First-principles data

| crystal | space group | case | method | result |
|---|---|---|---|---|
| Nb7Fe6 | R-3m | - | PBEsol | volume 14.1 Å³ per atom |
| AlBN₂ | P3m1 | (0001) biaxial strain, ε = -1% | PET-OMAD-S (machine-learned potential) | volume 8.0 Å³ per atom |
| Hg₂SSe | R3̄m | - | r2SCAN+SOC | density of states within about 0.2 eV of the Fermi level 0.462 states/eV per atom; mean Fermi velocity 4.640 10⁵ m/s |
| Nb₂CN | R3̄m | (101̄0) biaxial strain, ε = +1.5% | PET-OMat-S (machine-learned potential) | energy relative to the unstrained cell 8.031 meV/atom; mean in-plane stress, positive in tension 7.358 GPa |